Calculated properties

| compound | system | theory | remark | length of the new Si-O bond in the product [Å] |
|---|---|---|---|---|
| a-SiO2 (4.1 OH/nm²) | reaction O-H* + Si(nBu)(OH)3 → O-Si(nBu)(OH)2* + H2O (Si(nBu)(OH)3 = butyltrihydroxysilane), surface cell area 1.45 nm² | r²SCAN+rVV10 | one patch of a glass that a learned potential made; the slab has a lower form | 1.62 |